Calculated properties

We ran LDA on trigonal CrNaCs2I6 (P-3m1) and found that its total magnetic moment per atom is 0.30 μB per atom.